DFT results

Within r²SCAN+U, MnBa3Sb2O6 [No. 164] (300 K) is found to have an ω at 50% κph accumulation (100 nm grains) of 55 cm-1 and an ω at 90% κph accumulation (100 nm grains) of 161 cm-1.

Within r²SCAN + spin-orbit coupling, CB electrons in PdBiSbO6 [No. 163] (remark: The undoped crystal's own electrons and holes change the coefficient by 10 μV/K or more up to 10¹⁸ per cm³ at 900 K, and the second set's often at heavier doping and lower temperature too. Those values hang on the gap, and on giving electrons and holes the same relaxation time. r2SCAN usually makes a gap too narrow. HSE06 gives these bands a gap of 2.10 eV) is found to have a 600 K Seebeck coefficient when doped to 1e+18 carriers per cubic centimeter of -754 μV/K, a 600 K Seebeck coefficient when doped to 1e+19 carriers per cubic centimeter of -555 μV/K, a 600 K Seebeck coefficient when doped to 1e+20 carriers per cubic centimeter of -356 μV/K and a 600 K Seebeck coefficient when doped to 1e+21 carriers per cubic centimeter of -155 μV/K.